With r²SCAN+SOC, we obtain for the (001) surface of Rb2TcBr2I4 (C2/m) (12.6 Å film) (remark: doubtful: a label or description may not fit the structure that was computed) a work function of 5.3 eV. With EV93, we obtain for Rh₅Ge₂Si (100) (Pbam, no. 55) (13.4-Å-thick slab) a work function of 4.0 eV. With PBEsol, we obtain for Ti₄CrGa₃ (100) (I4/mmm, no. 139) (8.5-Å-thick slab) a work function of 4.5 eV. With SG4, we obtain for BaCu₄P₂ (101̄1) (R3̄m, no. 166) (3.4-Å-thick slab) a work function of 3.0 eV.